First-principles data

## PbGe2Si3C6 (P31m)
GFN1-xTB (tight binding) results
average volume per atom: 12.4 Å^3/atom

## In2NAs (Pmn21)
DFT (PBE) results
average volume per atom: 21.7 Å^3/atom

## TaPtAl2 (Pmc21)
PET-OMat-S (machine-learned potential) results
average volume per atom: 16.1 Å^3/atom

## NaSr3BiO6 (R-3c)
SevenNet-0+D3(BJ) (machine-learned potential) results
average volume per atom: 15.4 Å^3/atom

## B2NP (P3m1)
DFT (PBE) results
average volume per atom: 8.8 Å^3/atom

## ordered AlP0.75As0.25 (Cm)
r2SCAN meta-GGA results
average volume per atom: 21.1 Å^3/atom

## Li3Al2GaO6 (P31m)
DFT (PBE) results
average volume per atom: 10.6 Å^3/atom

## ordered Cd0.75Zn0.25Se (P-43m)
PBEsol+D3 results
average volume per atom: 25.7 Å^3/atom

## Sn4S3O5 (P1)
DFT (PBE) results
average volume per atom: 16.5 Å^3/atom

## ScInAl4N6 (Cm)
DFT (PBE) results
average volume per atom: 12.0 Å^3/atom

## SrCeO3 (P3m1)
MACE-MPA-0 (machine-learned potential) results
average volume per atom: 15.7 Å^3/atom

## BiSbSe3 (R3m)
DFT-LDA results
average volume per atom: 26.1 Å^3/atom